With RPBE//r2SCAN+rVV10, we obtain for the reaction SnH3* + H* → SnH2* + H2(g) (elimination from an adsorbed fragment; the group's H leaves with the other site's H) at the two atoms of one dimer (Ge-SnH3 and Ge-H) on 2×1-reconstructed Ge(001), otherwise H-terminated (2.56 nm² cell) (remark: not checked against measurements; the path's product lies well above the lowest) a reverse barrier (from the adsorbed products) of 0.08 eV.

Calculations on the etch step (*Si)2SiBr2 + Br2(g) → (*Si)SiBr3 + *SiBr (Br2 breaking the Si-Si back bond; once the site has reacted with 1 Br2) on Si(100)-(2×1) slab fully Br-capped at the dimers, one Br per dimer atom (1.18 nm² cell) with HSE06-D3(BJ)//r2SCAN+rVV10 (remark: r2SCAN+rVV10 missed its lab check on barriers; a higher saddle may lie on the way; a ligand bridges two atoms, which the equation doesn't show; a lower path may exist; includes the strain of a crowded layer; one ligand starts as a bridge to another atom; other bonds change too; the saddle covers only a later part of the step; the saddle covers only part of the step) yield a reverse barrier of 2.38 eV.

With rev-vdW-DF2//r2SCAN+rVV10, we obtain for the etch step *Ga + *NH2 + HI(g) → *Ga-I + NH3(g) (HI turning NH2 into NH3) on GaN(0001), with NH2 on three in four of the top Ga atoms and NH3 on the rest (1.05 nm² cell) (remark: not checked against measurements; a higher saddle may lie on the way; the polar slab has an unscreened field; the saddle covers only a later part of the step; the saddle covers only part of the step; the saddle may be that of another motion) a reverse barrier (from the adsorbed products) of 0.78 eV.

Calculations on the etch step (*Si)GeF3 + HF(g) → *SiH + GeF4(g) (HF breaking the last Ge-Si back bond; once the site has reacted with 2 F2) on F-terminated Si$_{0.5}$Ge$_{0.5}$(100)-(2×1) with one F per dimer atom (at the Ge that starts bonded to F at 1.70, F at 1.76, F at 1.76, F at 2.27 and Si at 2.37 Å, whose 2.37 Å bond breaks, 1.22 nm² cell) with RPBE//r2SCAN+rVV10 (remark: r2SCAN+rVV10 missed its lab check on barriers; may include the relief of strain in an etched pit; one random arrangement of the alloy; other bonds change too) yield a reverse barrier (from the adsorbed products) of 2.50 eV.